| Formula | Case | Method | Remark | In 3d binding energy relative to the average for indium in the defect-free film [eV] |
|---|---|---|---|---|
| In-Zn-O in the amorphous phase (In:Zn at. ratio 1:1) | In atom (with a share of the trapped electrons; neighbours O at 2.21, 2.22, 2.24, 2.40 and 2.46 Å; nearest metal Zn at 3.02 Å; 2.93 Å from the defect) at interstitial H (charge -1; as a hydroxyl; nearest metals In at 2.6 Å, Zn at 2.6 Å, In at 2.6 Å, Zn at 2.7 Å and In at 2.9 Å) | r2SCAN ΔSCF | not checked against measurements; a learned potential made the glass; it may ionize in a larger cell; metals trap two of the electrons, and in HSE06 such forms are almost never as stable as charge +1; without the cell's charged background, about 0.2 eV higher per unit of positive charge | -0.21 |
| amorphous In-Ga oxide (In:Ga = 1:2) | In atom (neighbours O at 2.11, 2.13, 2.15 and 2.19 Å; H at 1.83 Å; nearest metal Ga at 3.09 Å; 1.83 Å from the defect) at an O vacancy holding one H (charge +1; as H on metal; the missing O was bonded to 1 In and 3 Ga; nearest metals Ga at 2.1 Å, Ga at 2.1 Å, In at 2.2 Å, Ga at 2.4 Å and Ga at 3.2 Å) | LAK ΔSCF on r2SCAN geometries | not checked against measurements; a learned potential made the glass; without the cell's charged background, about 0.2 eV higher per unit of positive charge | 0.26 |